Task: estimate the r2SCAN+SOC result for Fr2WOCl5 (space group I4mm) (pressure: 4 GPa).
Answer: near-Fermi-level density of states (DOS, window half-width ≈ 0.2 eV) 0.419 states/eV per atom

Q: What does revTPSS give for YCo3B2 (space group P6/mmm)?
A: The near-Fermi-level density of states (DOS, window half-width ≈ 0.2 eV) is 0.568 states/eV per atom.